Simulation summary

Compound	Symmetry	Functional	Remark	Result
Au₃Cl₃Cs₃K₂Rb	Cm	DD-r2SCANH	-	calculated band gap 4.50 eV
Ir₃LaPt₂	P6/mmm	TM	-	volume 17.8 Å³ per atom
MgPb₄S₅	R3̄m	r²SCAN	-	volume 24.8 Å³ per atom
S₄Sc₄SeTe	Imm2	r²SCAN	doubtful	electron effective mass 3.11 electron masses